Calculated properties

compound & case & functional & remark & ΔE_ads (negative means binding) [eV] \\
\hline
WF6 adsorbed on bare α-Al2O3(1-102) & coverage 0.82 per nm², intact & ωB97M-V//r2SCAN+rVV10 & not checked against measurements; partly dissociated, with a bond stretched by over 18%; a bond of the surface opens & -3.36 \\